Calculated properties

| Compound | Space group | Method | r2SCAN high-frequency relative permittivity |
|---|---|---|---|
| BiMgZnVO6 | P2_1/m | r²SCAN | 4.11 |